DFT results

- AlHfPd₂ (P4/mmm): HSEsol DOS within ~0.2 eV of EF 0.579 states/eV per atom, average electron speed at the Fermi level 5.432 10⁵ m/s
- Pb₃Zn₃Te₄Se₂ (P1): optB88-vdW conduction-band effective mass 0.24 m0
- HfTaSi (P4/nmm): DFT-r2SCAN computed energy band gap 0.00 eV
- ordered Al₁.₅In₀.₅S₃ (Cm): DFT-HSE06 mean nearest-neighbour (NN) distance of indium for a coordination number of 4 2.483 Å, mean nearest-neighbour (NN) distance of aluminum for a coordination number of 4 2.274 Å